DFT results

r²SCAN+rVV10 predicts that Ag2CdSnS4 (silver cadmium tin sulfide) [Pm, no. 6] has an atomic volume of 24.4 Å³ per atom.
SevenNet-l3i5 (machine-learned potential) gives Hg5SSeTe3 [R3m, no. 160] (uniaxial [0001] strain of +1%) (remark: without LO-TO splitting) a highest phonon wavenumber at q = 0 (without LO–TO splitting) of 219 cm-1.
r2SCAN meta-GGA predicts that Mg2HgO3 (magnesium mercury oxide) [P4_2/mmc, no. 131] has a D_calc of 4.863 g/cm^3, an avg. NN distance rNN of 2.025 Å, an a-axis lattice constant of 5.798 Å, a cell length c of 6.038 Å and a Hg-site bond length averaged over the 4 nearest neighbours of 2.223 Å.
DD-r²SCANH predicts that NaGeH3 [R3m] has a calculated band gap of 3.94 eV.